DFT results

NO on O/Mo(110) at an O precoverage of 10.7 atoms/nm², slab area 1.12 × 10⁻¹⁴ cm² per cell; rev-vdW-DF2 (remark: the layer rearranges into a higher form than its reference, and a lower one may exist; the layer has a lower arrangement that the search missed); shortest interfacial N–Mo bond, adsorbate N to surface Mo: 2.02 angstrom; shortest interfacial O–Mo bond, adsorbate O to surface Mo: 2.16 angstrom; length of the N–O bond in the adsorbed state: 1.40 angstrom
CH3NH adsorbate on the mixed molybdenum/nitrogen termination of beta-Mo2N(001); rev-vdW-DF2; shortest interfacial N–Mo bond, adsorbate N to surface Mo: 2.21 angstrom; maximum C-H bond length within the adsorbate: 1.11 angstrom; length of the C–N bond in the adsorbed state: 1.47 angstrom; length of the N–H bond in the adsorbed state: 1.03 angstrom